Calculated properties

crystal, space group, case, functional, result
MgHgSn2As3P, "P1, No. 1", -, HISS, calculated E_gap 1.04 eV
BaSrAu4Ag2Zn4, C2/m, at 1.5 GPa, r2SCAN, N(E) within ~0.4 eV of E_F 0.346 states/eV per atom